DFT results

PBEsol gives rhombohedral BaTl₂Se₂O₈ [R3̄m] a c33 of 53.84 GPa, a c44 of 12.26 GPa, a ν (Hill average) of 0.400, a longitudinal sound speed in the polycrystalline material of 2.732 km s⁻¹, a polycrystalline transverse sound velocity of 1.115 km s⁻¹ and a θD from elastic constants of 146.9 K.